DFT results

Formula	Symmetry	Functional	Static relative permittivity
rhombohedral CaO6Sc2Sn	R3	DFT-r2SCAN	14.6